Computed values

Crystal & Symmetry & Functional & Remark & Highest zone-center phonon [cm⁻¹] \\
\hline
Pb$_2$MnMoO$_6$ & #87 & PET-OMat-S (machine-learned potential) & doubtful: it relaxed to a cell whose proportions differ from the given one's by over 8%; without LO-TO splitting & 700 \\
Cd2Ti2SnO8 & C2/m & LC-ωPBE & without LO-TO splitting & 721 \\
Mn$_2$Ni$_3$Ge & #194 & PET-OMat-S (machine-learned potential) & without LO-TO splitting & 392 \\
YScSb & #139 & r²SCAN & without LO-TO splitting & 240 \\
HgTiPt$_6$ & #123 & PET-OMat-S (machine-learned potential) & without LO-TO splitting & 224 \\
Ti$_2$Zr$_2$O & #123 & SevenNet-0 (machine-learned potential) & without LO-TO splitting & 469 \\
BaAl$_2$ZrO$_6$ & #155 & rigid-ion Morse (force field) & without LO-TO splitting & 866 \\
TiNi$_3$ & #225 & LDA & without LO-TO splitting & 255 \\